formula & symmetry & theory & result \\
\hline
Cs4P2PdS8 & P-1, triclinic & r2SCAN+rVV10 & bulk modulus 16 GPa \\
BiGaIn5 & P4/mmm, tetragonal & DFT (r2SCAN) & field gradient Vzz (Ga) 0.10 ×10²¹ V/m²; field gradient's asymmetry (Ga) 0.00; quadrupole coupling size (Ga) 0.401 MHz; highest NQR line (Ga) 0.201 MHz; field gradient Vzz (Bi) 1.52 ×10²¹ V/m²; field gradient's asymmetry (Bi) 0.00 \\
BiGa2Sc5 & I4/mcm, tetragonal & DFT (r2SCAN) & states at the Fermi level 0.85 per eV per atom \\
CoMnO4 & P-1 & r2SCAN+U & hole mass (at 21° from the normal to the ab plane) 2.0 m_e; hole mass (at 21° from [110]) 2.6 m_e; hole mass (at 20° from [1−10]) 3.7 m_e \\